{"compound": "cubic SrTiO3", "space_group": "Pm-3m", "system": "+3% uniaxial strain along [001]", "method": "GW (G0W0 from PBE)", "calculated band-gap energy [eV]": 3.07, "measured": "unstrained SrTiO3 (Pm-3m): band gap = 3.2 eV (bulk)"}
{"compound": "Nb₂WMoSe₈", "space_group": "Pmm2", "method": "r2SCAN+D3(BJ)", "unit-cell parameter a [Å]": 3.378, "unit-cell parameter b [Å]": 12.87, "c-axis lattice parameter [Å]": 5.855, "calculated density [g cm⁻³]": 7.160, "mean nearest-neighbour (NN) spacing [Å]": 2.544, "shortest Se–X distance (X in the first shell) [Å]": 2.525}
{"compound": "Sr₂ZrTiO₆", "space_group": "I4/m", "method": "HSEsol", "calculated direct gap Eg,dir [eV]": 4.081}
{"compound": "ordered ZnS₀.₇₅Se₀.₂₅", "space_group": "Pm", "method": "LDA", "calculated band-gap energy [eV]": 1.58}